{"formula": "Au₆PdCd", "sg": "No. 139", "xc": "SCAN", "remark": "doubtful: it includes the strain energy of another functional's geometry", "energy of formation [eV/atom]": -0.14}
{"formula": "Ir4Cd4AlB", "sg": "C2/m", "xc": "r²SCAN", "energy of formation [eV/atom]": -0.21}
{"formula": "TlY₂CsS₄", "sg": "No. 187", "xc": "HSE06", "energy of formation [eV/atom]": -1.87}
{"formula": "Ti₃N₄", "sg": "No. 166", "xc": "HSE06", "energy of formation [eV/atom]": -1.39}